Computed values

Formula	Symmetry	Method	Remark	Result
In1 Ru4 Ti3	R-3m, no. 166	r2SCAN meta-GGA	-	density of states at the Fermi energy 0.61 per eV per atom
Pd4 Sc3	R-3, no. 148	r2SCAN meta-GGA	-	bulk elastic modulus 121 GPa
Bi1 Si2 Te3 Y6	C2/m, no. 12	r2SCAN+rVV10	-	electric field gradient (EFG) V_zz at silicon nuclei 0.37 ×10²¹ V/m²; electric field gradient asymmetry η at the silicon nucleus 0.97; electric field gradient (EFG) V_zz at bismuth nuclei 4.23 ×10²¹ V/m²; electric field gradient asymmetry η at the bismuth nucleus 0.86; Bi NQCC (absolute value) 43.1 MHz; frequency of the uppermost Bi NQR line 6.73 MHz
YbPt2Si2	I4/mmm	r2SCAN meta-GGA	-	number of 3p electrons per silicon atom in filled states 2.9; occupied Si 3p band centre relative to E_F -4.45 eV
F12 In1 K6	R-3, no. 148	r2SCAN meta-GGA	-	effective mass of conduction electrons within the a–b plane 15 m_0; effective mass of electrons along the crystallographic c axis 13 m_0
At3 Ba4 P1	Cmmm, no. 65	r2SCAN+rVV10	-	electric field gradient (EFG) V_zz at phosphorus nuclei -0.53 ×10²¹ V/m²; electric field gradient asymmetry η at the phosphorus nucleus 0.82
C6H6CrN4S2	P212121	r2SCAN+rVV10	-	number of 3d electrons per chromium atom in filled states 4.5; DOS-weighted average of E − E_VBM over occupied Cr 3d states -2.17 eV; number of 2p electrons per carbon atom in filled states 2.5; DOS-weighted average of E − E_VBM over occupied C 2p states -6.98 eV; number of 2p electrons per nitrogen atom in filled states 3.7; DOS-weighted average of E − E_VBM over occupied N 2p states -5.99 eV
Ac1 K2 O6 Re1	Fm-3m, no. 225	r2SCAN meta-GGA	-	number of 3p electrons per potassium atom in filled states 5.9; DOS-weighted average of E − E_VBM over occupied K 3p states -12.34 eV; number of 6d electrons per actinium atom in filled states 1.1; DOS-weighted average of E − E_VBM over occupied Ac 6d states -2.36 eV; number of 5f electrons per actinium atom in filled states 0.5; DOS-weighted average of E − E_VBM over occupied Ac 5f states -1.73 eV
Ce1 S12 Tl4 U3	Im-3m, no. 229	r2SCAN+rVV10	-	number of 6d electrons per uranium atom in filled states 2.8; number of 5f electrons per uranium atom in filled states 2.9; DOS-weighted average of E − E_VBM over occupied U 5f states -1.29 eV; number of 3p electrons per sulfur atom in filled states 4.3; DOS-weighted average of E − E_VBM over occupied S 3p states -2.05 eV
Cu2 Li2 Np1 Te4	C2/m, no. 12	r2SCAN+rVV10	-	saturation magnetization 0.17 T; P(E_F) 68 %
Bi1 Dy1 O6 Sr2	R-3, no. 148	r2SCAN shifted to the HSE06 gap	4f levels left out	direct absorption edge (α = 1 μm⁻¹) 4.22 eV; calculated energy difference ΔE (absorption onset minus band gap) 0.34 eV; direct absorption edge (α = 10 μm⁻¹) 4.48 eV; direct absorption coefficient at 589 nm 0.00 per μm; η_max of an ideal 0.5 μm thick solar cell (direct transitions only) 0.0 %
Ca2Mg3Ga4	Cmce	r2SCAN meta-GGA	-	volume-normalized absorption cross section of a small nanosphere in water (400–700 nm) 15 μm²/μm³; volume-normalized absorption cross section of a small nanosphere in water (700–1350 nm) 3.5 μm²/μm³